Computed values

Within r²SCAN + dilute-defect thermodynamics, AuAl (space group P2_1/m, no. 11) (0.2 at% Au above stoichiometry, axes chosen so that β = 92°) (remark: this method missed its lab check on diffusion in compounds; a lower path may exist) is found to have an E_a,eff(V_Au, ∥b, 300 °C), formation + migration of 2.18 eV, an apparent b-axis diffusion activation energy at 300 °C, Al antisite–vacancy complex mechanism, formation plus migration of 3.84 eV, an apparent b-axis diffusion activation energy at 300 °C, Au antisite–vacancy complex mechanism, formation plus migration of 0.81 eV, an effective activation energy for divacancy-mediated diffusion along the b axis at 300 °C (formation + migration) of 1.78 eV and an apparent activation energy for b-axis diffusion at 300 °C, Al interstitial mechanism, formation plus migration of 2.62 eV.